face-centered cubic ruthenium metal; DFT-PBEsol; density of states N(E) averaged over approximately EF ± 0.2 eV 1.052 states/eV per atom; Fermi velocity averaged over the Fermi surface 6.929 10⁵ m/s
GaS, sheet; DFT (LDA); ionisation energy 6.31 eV
InSb (indium(III) antimonide), (110)-oriented slab, about 12 Å thick, with nitrogen in place of the outermost antimony; DFT-r2SCAN (remark: doubtful); density of states N(E) averaged over approximately EF ± 0.2 eV 0.396 states/eV per atom
rhombohedral CoPt₃Pd₈Ni₄ in R3m, no. 160; DFT-PBEsol; calculated density 13.29 g/cm3; average distance from each atom to its closest neighbor 2.577 Å; unit-cell parameter a 2.691 Å; unit cell dimension c 103.4 Å; mean separation ⟨d⟩ between cobalt and its 12 closest neighbors 2.635 Å; mean separation ⟨d⟩ between platinum and its 12 closest neighbors 2.734 Å